DFT results

Cd2SnMgSe4 [Pmm2, No. 25] was studied in r²SCAN+rVV10, where its calculated bandgap equals 1.13 eV.
4H-silicon carbide (P63mc starting geometry) was studied in DFT-LDA, where its calculated bandgap equals 2.27 eV. When it is measured, the band gap is 3.26 eV (4H, 300 K).
Cd2BiTaO6 [R-3, No. 148] ((0001) biaxial strain, ε_∥ = -3%, ε_⊥ = 0) was studied in HSE06@PBE, where its calculated bandgap equals 3.09 eV.
Within r²SCAN, CdZnSeTe [P3m1, No. 156] (+0.5% biaxial strain parallel to (0001)) is found to have a calculated bandgap of 0.39 eV.